Compound & Space group & Theory & Result & experiment \\
\hline
orthorhombic MoVHf(112) surface & Imma & DFT (r2SCAN) & γ$_{surf}$ 2.68 J/m2 & - \\
Th(TeO3)2 & P21/c & r2SCAN+rVV10 & theoretical density 6.97 g/cm^3; energy relative to competing phases 51 meV per atom; cohesion energy 5.29 eV per atom & Th(TeO3)2 (cubic): density 5.95 g/cm³ (X-ray density, powder X-ray diffraction) \\